formula; system; method; remark; result
bare (0001) face of ruthenium; "tetrakis(ethylmethylamido)hafnium adsorbed on a full inhibitor layer of trimethoxy(propyl)silane (bound by Si(nPr)(OMe)3 → SiC6H15O3* + ½ H2; 1.9 per nm²), less one molecule per cell,, A = 1.57 nm² per cell"; transition-state theory on rev-vdW-DF2//r²SCAN+rVV10; "not checked against measurements; the inhibitors move aside, over an unknown barrier; with estimated vibrations"; "Arrhenius desorption activation energy of the intact molecule at 250 °C 1.68 eV; log10 k_des (k_des in s⁻¹) for desorption of the intact molecule at 150 °C 3.8; log10 k_des (k_des in s⁻¹) for desorption of the intact molecule at 250 °C 7.6; log10 k_des (k_des in s⁻¹) for desorption of the intact molecule at 350 °C 10.2"
bare (110) face of tungsten; "MoCl5 adsorbed on a full inhibitor layer of N,N-dimethylaniline (bound by PhNMe2 → C8H10N* + ½ H2; 2.0 per nm²), less one molecule per cell,, A = 1.48 nm² per cell"; transition-state theory on r²SCAN+rVV10; "not checked against measurements; with estimated vibrations"; "Arrhenius desorption activation energy of the intact molecule at 400 °C 6.76 eV; log₁₀ of the Arrhenius prefactor for desorption of the intact molecule, in s⁻¹, at 400 °C 18.7; log10 k_des (k_des in s⁻¹) for desorption of the intact molecule at 250 °C -46.5; log10 k_des (k_des in s⁻¹) for desorption of the intact molecule at 400 °C -32.0; log10 k_des (k_des in s⁻¹) for desorption of the intact molecule at 550 °C -22.7"
amorphous Al2O3 film surface with an areal OH density of 7.2/nm²; SiH4 adsorbed, A = 1.11 nm² per cell; transition-state theory on rev-vdW-DF2//r²SCAN+rVV10; "not checked against measurements; includes a surface proton's move; one patch of a glass that a learned potential made; the slab has a lower form"; "Arrhenius desorption activation energy of the intact molecule at 250 °C 0.24 eV; log10 k_des (k_des in s⁻¹) for desorption of the intact molecule at 150 °C 11.8; log10 k_des (k_des in s⁻¹) for desorption of the intact molecule at 250 °C 12.4; log10 k_des (k_des in s⁻¹) for desorption of the intact molecule at 350 °C 12.8; log10 k_des (k_des in s⁻¹) for desorption of the intact molecule at 450 °C 13.0"
clean TiN(100) surface; "RuO4 adsorbed on a full inhibitor layer of butylphosphonic acid (bound by BuPO3H2 → PC4H10O3* + ½ H2; 5.6 per nm²), A = 1.78 nm² per cell"; transition-state theory on rev-vdW-DF2//r²SCAN+rVV10; "not checked against measurements; its electronic state is in doubt; the adsorbed precursor is ionized, so this holds only at about one per cell; with estimated vibrations"; "Arrhenius desorption activation energy of the intact molecule at 250 °C 0.55 eV; log10 k_des (k_des in s⁻¹) for desorption of the intact molecule at 150 °C 8.8; log10 k_des (k_des in s⁻¹) for desorption of the intact molecule at 250 °C 10.1; log10 k_des (k_des in s⁻¹) for desorption of the intact molecule at 350 °C 11.0"
bare (110) face of molybdenum; "MoCl5 adsorbed on a full inhibitor layer of butanethiol (bound by BuSH → C4H9S* + ½ H2; 5.9 per nm²), less one molecule per cell,, A = 1.54 nm² per cell"; transition-state theory on optB88-vdW//r²SCAN+rVV10; "not checked against measurements; it binds more strongly between the inhibitors; the adsorbed precursor is ionized, so this holds only at about one per cell; with estimated vibrations"; "Arrhenius desorption activation energy of the intact molecule at 400 °C 1.77 eV; log10 k_des (k_des in s⁻¹) for desorption of the intact molecule at 250 °C -0.2; log10 k_des (k_des in s⁻¹) for desorption of the intact molecule at 400 °C 3.6; log10 k_des (k_des in s⁻¹) for desorption of the intact molecule at 550 °C 6.0"
Cu2O(100) with 5.6 bridging OH per nm² (a model of copper's native oxide); "MoCl5 adsorbed on a full inhibitor layer of acetylacetone (enol) (bound by Hacac + OH* → C5H7O2* + H2O; 2.8 per nm²), less one molecule per cell,, 1.43 nm² cell"; transition-state theory on optB88-vdW//r²SCAN+rVV10; "not checked against measurements; with estimated vibrations"; "Arrhenius desorption activation energy of the intact molecule at 400 °C 2.16 eV; log10 k_des (k_des in s⁻¹) for desorption of the intact molecule at 250 °C -3.9; log10 k_des (k_des in s⁻¹) for desorption of the intact molecule at 400 °C 0.8; log10 k_des (k_des in s⁻¹) for desorption of the intact molecule at 550 °C 3.7"
bare Cu(111); Si2Cl6 adsorbed, 0.88 nm² cell; transition-state theory on optB88-vdW//r²SCAN+rVV10; "not checked against measurements; a lower, reacted state exists"; "Arrhenius desorption activation energy of the intact molecule at 250 °C 0.57 eV; log10 k_des (k_des in s⁻¹) for desorption of the intact molecule at 150 °C 10.2; log10 k_des (k_des in s⁻¹) for desorption of the intact molecule at 250 °C 11.5; log10 k_des (k_des in s⁻¹) for desorption of the intact molecule at 350 °C 12.3; log10 k_des (k_des in s⁻¹) for desorption of the intact molecule at 450 °C 12.9"
amorphous SiO2 film surface with an areal OH density of 4.1/nm²; acetylacetone (enol) adsorbed, A = 1.45 nm² per cell; transition-state theory on HSE06-D3(BJ)//r²SCAN+rVV10; "not checked against measurements; one patch of a glass that a learned potential made; the slab has a lower form"; "Arrhenius desorption activation energy of the intact molecule at 250 °C 1.09 eV; log10 k_des (k_des in s⁻¹) for desorption of the intact molecule at 150 °C 5.1; log10 k_des (k_des in s⁻¹) for desorption of the intact molecule at 250 °C 7.6; log10 k_des (k_des in s⁻¹) for desorption of the intact molecule at 350 °C 9.3; log10 k_des (k_des in s⁻¹) for desorption of the intact molecule at 450 °C 10.5"
amorphous TiO2 with 4.1 OH per nm²; butanethiol adsorbed, 1.46 nm² cell; transition-state theory on ωB97M-V//r²SCAN+rVV10; "not checked against measurements; one patch of a glass that a learned potential made"; "Arrhenius desorption activation energy of the intact molecule at 250 °C 1.00 eV; log10 k_des (k_des in s⁻¹) for desorption of the intact molecule at 150 °C 5.7; log10 k_des (k_des in s⁻¹) for desorption of the intact molecule at 250 °C 8.0; log10 k_des (k_des in s⁻¹) for desorption of the intact molecule at 350 °C 9.5; log10 k_des (k_des in s⁻¹) for desorption of the intact molecule at 450 °C 10.6"
amorphous Si3N4 with 4.3 NH2 and 4.3 NH per nm²; "HfI4 adsorbed on a full inhibitor layer of acetic acid (bound by AcOH + NH2* → C2H3O2* + NH3; 4.3 per nm²), 1.16 nm² cell"; transition-state theory on optB88-vdW//r²SCAN+rVV10; "not checked against measurements; one patch of a glass that a learned potential made; the slab has a lower form; with estimated vibrations"; "Arrhenius desorption activation energy of the intact molecule at 250 °C 1.36 eV; log10 k_des (k_des in s⁻¹) for desorption of the intact molecule at 150 °C 3.0; log10 k_des (k_des in s⁻¹) for desorption of the intact molecule at 250 °C 6.1; log10 k_des (k_des in s⁻¹) for desorption of the intact molecule at 350 °C 8.2"
amorphous HfO2 film surface with an areal OH density of 6.7/nm²; methylsilane adsorbed, A = 1.19 nm² per cell; transition-state theory on r²SCAN+rVV10; "not checked against measurements; one patch of a glass that a learned potential made"; "Arrhenius desorption activation energy of the intact molecule at 250 °C 0.48 eV; log₁₀ of the Arrhenius prefactor for desorption of the intact molecule, in s⁻¹, at 250 °C 15.6; log10 k_des (k_des in s⁻¹) for desorption of the intact molecule at 150 °C 9.8; log10 k_des (k_des in s⁻¹) for desorption of the intact molecule at 250 °C 11.0; log10 k_des (k_des in s⁻¹) for desorption of the intact molecule at 350 °C 11.7; log10 k_des (k_des in s⁻¹) for desorption of the intact molecule at 450 °C 12.2"
hydroxylated monoclinic ZrO2 (-111) surface with a bridging OH density of 4.5 nm⁻²; bis(cyclopentadienyl)ruthenium adsorbed, A = 1.33 nm² per cell; transition-state theory on optB88-vdW//r²SCAN+rVV10; not checked against measurements; "Arrhenius desorption activation energy of the intact molecule at 250 °C 0.78 eV; log10 k_des (k_des in s⁻¹) for desorption of the intact molecule at 150 °C 7.3; log10 k_des (k_des in s⁻¹) for desorption of the intact molecule at 250 °C 9.1; log10 k_des (k_des in s⁻¹) for desorption of the intact molecule at 350 °C 10.3; log10 k_des (k_des in s⁻¹) for desorption of the intact molecule at 450 °C 11.1"
clean (001) surface of C54-TiSi2; "MoCl5 adsorbed on a full inhibitor layer of (dimethylamino)trimethylsilane (bound by SiMe3(NMe2) → SiC3H9* + C2H6N*; 1.3 per nm²), A = 1.57 nm² per cell"; transition-state theory on optB88-vdW//r²SCAN+rVV10; "not checked against measurements; the slab has a lower form; with estimated vibrations"; "Arrhenius desorption activation energy of the intact molecule at 400 °C 6.38 eV; log10 k_des (k_des in s⁻¹) for desorption of the intact molecule at 250 °C -42.1; log10 k_des (k_des in s⁻¹) for desorption of the intact molecule at 400 °C -28.4; log10 k_des (k_des in s⁻¹) for desorption of the intact molecule at 550 °C -19.7"